Simulation summary

rev-vdW-DF2 run on substitutional Ti on the Mo site in freestanding 2H-MoSe2 monolayer (remark: a lower bound, as the guest's own compounds aren't counted; not checked against measurements) finished: neutral-state formation energy at Mo-rich chemical potentials, with hexagonal close-packed titanium as the Ti source = -0.23 eV, neutral-state formation energy at Se-rich chemical potentials, with hexagonal close-packed titanium as the Ti source = -2.08 eV
hybrid DFT (HSE06) run on free-standing InSe monolayer with Cl at the Se site (remark: depends on the cell's size; a lower bound, as the guest's own compounds aren't counted; not checked against measurements) finished: formation energy of the neutral defect under In-rich conditions, with μ_Cl referenced to Cl2 gas = -0.47 eV, formation energy of the neutral defect under Se-rich conditions, with μ_Cl referenced to Cl2 gas = 0.82 eV
ωB97M-V//ωB97X-D3(BJ) run on gaseous ClF2, name: chlorine difluoride finished: cation energy change on optimisation from the neutral molecule's geometry = -2.05 eV, energy of the relaxed anion relative to the anion at the neutral geometry = -1.15 eV
HSE06 on r2SCAN geometries run on amorphous oxide with a metal composition of In:Ga:Zn = 10:1:1, O atom (bonded to 3 In and 1 Zn; 2.51 Å from the defect) at an O vacancy (charge +2; the missing O was bonded to 3 In and 1 Zn; nearest metals Zn at 2.3 Å, In at 2.3 Å, In at 2.4 Å, In at 2.7 Å and Zn at 3.1 Å) (remark: such values missed their lab check; a learned potential made the glass; the sign means little, as η is near 1) finished: C_Q(¹⁷O) = -1.92 MHz
r2SCAN + SOC run on La3Sn4 in Cmcm, #63, r2SCAN-optimized geometry with lattice parameters a < b < c finished: areal ballistic conductance for transport normal to the (001) plane = 0.212 ×10¹⁵ S/m², areal ballistic conductance for transport normal to the (100) plane = 0.206 ×10¹⁵ S/m², areal ballistic conductance for transport normal to the (010) plane = 0.149 ×10¹⁵ S/m², areal ballistic conductance for transport normal to the (110) plane = 0.203 ×10¹⁵ S/m², areal ballistic conductance for transport normal to the (101) plane = 0.209 ×10¹⁵ S/m², areal ballistic conductance for transport normal to the (011) plane = 0.170 ×10¹⁵ S/m²
rev-vdW-DF2 run on ring-opening step cyclo[CCCH(O)CHCHCH]* -> CHCHCHCCCHO* on the Ru(10-11) surface finished: d(C–C) at the saddle point for the bond being cleaved = 1.88 angstrom, imaginary frequency of the transition state (magnitude, rigid slab) = 439 cm^-1, transition-state net Bader charge of the adsorbate = -1.34 e, ZPVE correction to the forward barrier height = -0.12 eV
DFT (r2SCAN) run on InGaZnO4 (indium gallium zinc oxide) in P2/m, #10, N interstitial defect, Ga and Zn ordered in rows, charge 0, C1 but nearly Cs symmetry, atom: the defect's N, with 1 O, 1 Ga and 1 In as neighbours finished: ωE (stiffest axis, all other atoms clamped) = 875 cm^-1, Einstein wavenumber along the intermediate principal axis (all other atoms fixed) = 706 cm^-1, lowest principal Einstein frequency of the atom with the rest of the lattice held fixed = 275 cm^-1
PBEsol + Boltzmann transport with a constant relaxation time run on Ru3Al2B2 in Cmmm, #65, after r2SCAN structural relaxation, unit cell with c < a < b (remark: the same calculation in r2SCAN missed its lab check on Hall coefficients for a constant mean free path) finished: low-field ordinary Hall constant at 295 K for a field applied along the a direction (positive if hole-like) = 1.18 ×10⁻¹⁰ m³/C, ordinary low-field Hall coefficient RH for B ∥ b at 295 K (negative for electrons) = 1.95 ×10⁻¹⁰ m³/C, low-field ordinary Hall coefficient RH at 295 K for B ∥ c = 3.73 ×10⁻¹⁰ m³/C, orientationally averaged weak-field ordinary Hall coefficient at 295 K = 2.28 ×10⁻¹⁰ m³/C
ωB97M-V/C-PCM//B3LYP-D4 run on aqueous cleavage of the Si-H bond of Si(AsH2)(SiH3)(OH)-H (a cluster model of silicon with arsenic) by F⁻, 3 additional explicit H₂O, etchant at 1 mol L⁻¹, associative reaction path (remark: this method missed its lab check; the change with temperature is unreliable) finished: base-10 logarithm of the per-bond Eyring rate in s⁻¹ at 80 °C and an etchant concentration of 1 mol L⁻¹ = -0.7
DFT (PBEsol) run on rocksalt MgO with 4 Mg replaced by Be in a supercell of 16 formula units, one quasi-random supercell, (001)-oriented film, +2% epitaxial strain, P1 symmetry (remark: not checked against measurements) finished: ω_min of the optical phonons at Γ (32-atom cell, nonanalytic term excluded) = 155 cm^-1, maximum zone-center optical frequency ω_max for the 32-atom cell excluding LO-TO splitting = 942 cm^-1
ωB97M-V/SMD//B3LYP-D4 run on aqueous cleavage of the Hf-O bond of Hf(OH)3-OZr(OH)3 (a cluster model of doped or mixed HfO2) by F⁻, 3 additional explicit H₂O, etchant at 1 mol L⁻¹, path starting with binding of the new group at the metal center (remark: this method missed its lab check; the metal has fewer neighbors than in many solids, so may react far more easily than its film; the metal may hold too few waters; ωB97M-V's barriers on metals are below measured ones; forms with a further bridge, which can be much lower, were left out) finished: largest free energy barrier at 25 °C measured from the reactants or any preceding minimum = 60.9 kJ mol⁻¹, base-10 logarithm of the per-bond Eyring rate in s⁻¹ at 25 °C and an etchant concentration of 1 mol L⁻¹ = 2.1
RPBE//rev-vdW-DF2 run on BHN(C(CH3)(NCH3))(CH3) on Ir(111) (remark: the same calculation in rev-vdW-DF2 missed its lab check; some starts fell apart, so it may be short-lived) finished: ΔE_form (ref. BH3(g), NH3(g), CH4(g), H2(g)) = 3.41 eV